Formula & Symmetry & System & Theory & Computed largest gap near EF [eV] & Computed gap between the highest occupied and lowest unoccupied levels [eV] & lab value \\
\hline
rock-salt GaN & No. 225 & Ca substitutional on Ga (Ca_Ga), on 1 of 16 sublattice sites & DFT (PBEsol) & 0.271 & 0.000 & undoped GaN (2H, P63mc): band gap = 3.39 eV (direct) \\